First-principles data

r²SCAN+U+rVV10 run on TlPbMnBr5 (No. 15) finished: electron effective mass = 1.00 m_0
r2SCAN meta-GGA run on BaPbF6 (R-3m) finished: electron effective mass = 0.76 m_0
r²SCAN+U+rVV10 run on NaMnBr2Cl (No. 63) finished: electron effective mass = 1.80 m_0
r2SCAN meta-GGA run on NaAg2AlF6 (No. 148) finished: electron effective mass = 0.53 m_0
r²SCAN+U run on KFeIrO6 (No. 5) finished: electron effective mass = 5.50 m_0
r²SCAN+rVV10 run on cesium aluminum bromide (No. 62) finished: electron effective mass = 0.39 m_0
r²SCAN+rVV10 run on BaYAgSe3 (No. 11) finished: electron effective mass = 0.47 m_0
r²SCAN+rVV10 run on C12H12AgK5N2O22S4 (No. 2) finished: electron effective mass = 18.00 m_0
r2SCAN meta-GGA run on Ca3Cd2O5 (No. 12) finished: electron effective mass = 0.35 m_0
r²SCAN+rVV10 run on alpha-zirconium(IV) molybdate finished: electron effective mass = 1.00 m_0
r2SCAN meta-GGA run on Ba2CaTc2N6 (No. 12) finished: electron effective mass = 1.30 m_0
r²SCAN+U+rVV10 run on CaFe2Br8 (C2/m) finished: electron effective mass = 11.00 m_0
r2SCAN meta-GGA run on CaSn(SO4)3 (No. 161) finished: electron effective mass = 0.47 m_0
r2SCAN meta-GGA run on LiCa2IO6 (No. 148) finished: electron effective mass = 0.95 m_0
r2SCAN meta-GGA run on NaCaAsO4 (No. 62) finished: electron effective mass = 0.50 m_0
r²SCAN+rVV10 run on La2ZnSe4 (No. 11) finished: electron effective mass = 0.41 m_0
r²SCAN+rVV10 run on C8H9N3 (No. 14) finished: electron effective mass = 3.90 m_0
r2SCAN meta-GGA run on TlWAsO6 (No. 46) finished: electron effective mass = 1.30 m_0
r2SCAN meta-GGA run on PbCd(BO3)2 (No. 148) finished: electron effective mass = 0.54 m_0
r²SCAN+rVV10 run on CsNa2TeCl (No. 63) finished: electron effective mass = 0.30 m_0
r2SCAN meta-GGA run on Cu2(SO4)3 (C2/c) finished: electron effective mass = 3.00 m_0
r²SCAN+U run on SrCrF6 (Fm-3m) finished: electron effective mass = 14.00 m_0
r²SCAN+rVV10 run on CdZnMnTe3 (No. 44) finished: electron effective mass = 0.28 m_0
r²SCAN+rVV10 run on C3H7NO (P-1) finished: electron effective mass = 3.30 m_0
r2SCAN meta-GGA run on LuAg(CO3)2 (No. 15) finished: electron effective mass = 0.80 m_0
r²SCAN+U run on KTi(SO4)2·H2O (No. 11) finished: electron effective mass = 4.10 m_0
r²SCAN+rVV10 run on IrSCl (No. 156) finished: electron effective mass = 1.40 m_0
r2SCAN meta-GGA run on Li3ScIn2O6 (No. 12) finished: electron effective mass = 0.45 m_0
r²SCAN+rVV10 run on C18H12N2NiO4 (No. 12) finished: electron effective mass = 3.00 m_0
r2SCAN meta-GGA run on Cr2VSe4 (No. 12) finished: electron effective mass = 1.60 m_0
r2SCAN meta-GGA run on orthorhombic disilver sulfate (No. 70) finished: electron effective mass = 0.48 m_0
r²SCAN+rVV10 run on C6H4N10S2Zn (No. 15) finished: electron effective mass = 3.90 m_0